Simulation summary

formula & system & theory & remark & result \\
\hline
Ru in fcc Rh at the Σ = 11 symmetric tilt boundary, GB plane (113), rotation axis [1-10] & one segregated atom for every 0.84 nm² of boundary & r²SCAN & not checked against measurements & E(solute at its most stable site on either fracture surface) − E(solute on a substitutional site in bulk Rh) -0.01 eV \\
Co at the Rh(111)/TiN(111) coincidence interface with N-terminated TiN & 1 solute per 1.00 nm², 16:13 surface unit cell match, twist angle 13.9°, TiN strain -0.4% and -0.4% & r²SCAN & not checked against measurements; an idealized interface, with no sites tried inside the TiN; the host has moments that may be an artifact & free-surface segregation energy, solute on the TiN fracture surface, referenced to a substitutional site in bulk rhodium (negative if bound) -0.78 eV \\
Ni at the Rh(111)/β-Si3N4(0001) coincidence interface & 1 solute per 1.56 nm², 25:3 surface unit cell match, twist angle 30°, Si3N4 strain 2% and 2% & r²SCAN & not checked against measurements; an idealized interface, with no sites tried inside the Si3N4; the host has moments that may be an artifact; includes a transfer of charge that parted faces wouldn't have & free-surface segregation energy, solute on the Si3N4 fracture surface, referenced to a substitutional site in bulk rhodium (negative if bound) 0.47 eV \\
fluorine at the coincidence-lattice interface between Rh(111) and the N-terminated (000-1) face of wurtzite-structure AlN & 1 solute per 0.75 nm², 4:3 surface unit cell match, twist angle 30°, AlN strain -0.1% and -0.1% & r²SCAN & not checked against measurements; an idealized interface, with no sites tried inside the AlN; a lower, rearranged form isn't counted; a lower, rearranged form on a fracture surface isn't counted & free-surface segregation energy of a solute from a substitutional site in bulk Rh to the Rh fracture surface (negative if bound) -3.71 eV \\
fluorine at the coincidence-lattice interface of rhodium (111) with the tantalum-terminated (0001) face of WC-type TaN & 1 solute per 1.00 nm², 16:13 surface unit cell match, twist angle 13.9°, TaN strain 1.5% and 1.5% & r²SCAN & not checked against measurements; an idealized interface, with no sites tried inside the TaN; the host has moments that may be an artifact; the conductor would break within itself first & free-surface segregation energy of a solute from a substitutional site in bulk Rh to the Rh fracture surface (negative if bound) -3.73 eV \\
S at the coincidence-lattice interface between Rh(111) and Si-terminated 3C-SiC(111) & 1 solute per 0.75 nm², 4:3 surface unit cell match, twist angle 30°, SiC strain 0.7% and 0.7% & r²SCAN & not checked against measurements; an idealized interface, with no sites tried inside the SiC; the conductor would break within itself first & free-surface segregation energy of a solute from a substitutional site in bulk Rh to the Rh fracture surface (negative if bound) -3.51 eV \\